compound  space group  system  functional  result
C$_{6}$H$_{8}$N$_{2}$O$_{2}$  P2$_{1}$/c  +2.4% (001) biaxial strain, out-of-plane dimension fixed  HSE06+D3(BJ)  calculated smallest valence-to-conduction band gap at the same k-point 3.379 eV; hole effective mass m$_{h}$* harmonically averaged over directions 3.216 m_0; energy difference ΔE with respect to the unstrained lattice 0.778 meV atom⁻¹; average of the two in-plane principal stresses (tension taken as positive) 0.562 GPa
Ba$_{2}$LuInAu$_{2}$Te$_{6}$  C2/m  -  HSE06  calculated smallest valence-to-conduction band gap at the same k-point 0.415 eV